CCSD(T)//ωB97X-D3(BJ) gives gaseous TaS (name: tantalum monosulfide) (remark: not checked against measurements; includes a large, rough spin-orbit shift; a ground state's spin is unsure; spin-contaminated) an E(neutral) − E(anion) with both at the neutral equilibrium geometry of 1.10 eV.